DFT results

r2SCAN+U predicts that Fe5O16P4 (space group P-1) has a B/G of 1.83, a speed of longitudinal sound waves of 6.20 km/s, a shear-wave speed c_s of 3.49 km/s, a mean sound speed of 3.88 km/s, a Debye temp. of 502 K and a minimum lattice thermal conductivity of 1.4 W m⁻¹ K⁻¹.
DFT (r2SCAN) predicts that As7Cu9Mn3Pr2 (space group P-6) has an electric field gradient V_zz at Mn of -1.24 ×10²¹ V/m², an EFG asymmetry parameter η at the Mn site of 0.01, a magnitude of the Mn quadrupole coupling constant of 9.86 MHz and a highest pure quadrupole resonance frequency of manganese of 2.96 MHz.
DFT (r2SCAN) predicts that IrSe2 (space group Pnma) has an imaginary dielectric function ε_2 (interband only) at 3 eV of 15 and an imaginary dielectric function ε_2 (interband only) at 5 eV of 8.5.
DFT (r2SCAN) gives Pd3Sc2Sn2 (space group R3m) a bare conduction-electron plasma energy E_p of 3.63 eV, a minimum unscreened plasma energy over polarizations of 3.43 eV, a first (lowest) plasmon energy of 13.13 eV, an α_s (opaque sample) of 51 %, a visible transmittance T_vis at a film thickness of 10 nm of 33 % and a bandwidth of hyperbolic dispersion of 0.00 eV.
DFT (r2SCAN) gives NbNi2ScSn2 (space group Pmn21) an energy separation ΔE to the next valence band of 0.03 eV.
DFT (r2SCAN) predicts that AuCa2Ge2 (space group C2/m) has an average imaginary part of the interband relative permittivity (800–2500 nm) of 11.
DFT (r2SCAN) predicts that Ba2LaO6Re (space group Fm-3m) has a net magnetization of 0.2 Bohr magnetons per atom.
DFT (r2SCAN) gives BaO12Sc2Se4 (space group P-1) an elastic stiffness C11 of 111 GPa, an elastic stiffness C12 of 24.3 GPa, an elastic stiffness C13 of 37.2 GPa, an elastic stiffness C22 of 54.3 GPa, an elastic stiffness C23 of 27.9 GPa and an elastic stiffness C33 of 85.9 GPa.
DFT (r2SCAN) predicts that C4La3Rh (space group C2/m) has a ρλ along the worst axis of 64.2 ×10⁻¹⁶ Ω m².
DFT (r2SCAN) gives MnRhTi2 (space group Fm-3m) a real dielectric function ε_1(633 nm) of 16 and an imaginary part of the dielectric function at 633 nm of 38.
DFT (r2SCAN) predicts that F8K2NaSn (space group P2/m) has a shortest F–F distance of 1.96 Å, a Sn–F nearest-neighbor distance of 1.97 Å, a Na–F nearest-neighbor distance of 2.28 Å and a K–F nearest-neighbor distance of 2.58 Å.
DFT (r2SCAN) predicts that V3CoRh2 (space group Cmmm) has a density of states at the Fermi level of 0.86 per eV per atom.